Formula, System, Method, Lowest Wiberg bond index (WBI) among the V–carboxyl O bonds, Greatest Wiberg BO of any V–O(carboxy) bond, Minimum V=O Wiberg bond order, Greatest Wiberg BO of any V–oxo bond, WBI(V–OH₂)
[VO2(C2H5NO2)2(H2O)]⁺ cation in water, "trigonal bipyramidal, singlet, ligand bound by 2 carboxyl O, protonated at amine N ×2; ligand, in any protonation state: glycinate", ωB97M-V/SMD//B3LYP-D4 with no outer waters, 0.40, 0.44, 1.85, 1.86, 0.30